| crystal | symmetry | theory | ΔE(VB1–VB2) [eV] |
|---|---|---|---|
| SrBa5S6 | #12 | r2SCAN+rVV10 | 0.00 |
| LaNaRbBr5 | #15 | r2SCAN+rVV10 | 0.04 |
| GaIn2BiSe6 | #15 | r2SCAN+rVV10 | 0.00 |
| C10H8ClNO | #2 | r2SCAN+rVV10 | 0.18 |
| MgCs2I3Br | #71 | r2SCAN+rVV10 | 0.01 |
| Ga5CuS8 | #5 | r2SCAN | 0.02 |
| Ba2MgSb2 | Cmc21 | r2SCAN+rVV10 | 0.08 |
| ScAc2TmS6 | #14 | r2SCAN | 0.04 |
| CaZnPI | R-3m | r2SCAN+rVV10 | 0.00 |
| C14H8Se2 | P21/c | r2SCAN+rVV10 | 0.00 |
| K2As | #166 | r2SCAN+rVV10 | 0.00 |
| InTiNbO6 | P-31c | r2SCAN | 0.00 |
| BeTl2SiTe4 | #121 | r2SCAN+rVV10 | 0.18 |
| TlV3O12Se2 | #173 | r2SCAN | 0.00 |
| gruzdevite (Hg3Cu6Sb4S12) | - | r2SCAN | 0.00 |
| SeOF2 | #4 | r2SCAN+rVV10 | 0.01 |
| Hf2N2Se | #71 | r2SCAN | 0.00 |
| CeTlNaCl6 | #163 | r2SCAN+rVV10 | 0.34 |
| Cs2CaAg2(SCN)6·2H2O | P21/c | r2SCAN+rVV10 | 0.00 |
| Bi2BeFr4 | #166 | r2SCAN+rVV10 | 0.21 |
| C6H14N8O4S2 | #15 | r2SCAN+rVV10 | 0.00 |
| NaZnSiO4H | #19 | r2SCAN | 0.00 |
| ordered Rb0.5Li0.5AcS2 | #63 | r2SCAN+rVV10 | 0.00 |
| MgSr3H8 | #186 | r2SCAN | 0.00 |
| GeSbP | Pm | r2SCAN+rVV10 | 0.20 |
| BeAl2O4 | Pnma | r2SCAN | 0.10 |
| KGaH3BP2O10 | C2/c | r2SCAN | 0.00 |
| GaHgRbF6 | #149 | r2SCAN | 0.00 |
| AgNaRbAs | #11 | r2SCAN+rVV10 | 0.00 |
| ZnGa2Te2S2 | C2 | r2SCAN+rVV10 | 0.46 |
| BiTeO4 | #5 | r2SCAN | 0.08 |
| Cu2Sr4O7 | #14 | r2SCAN | 0.08 |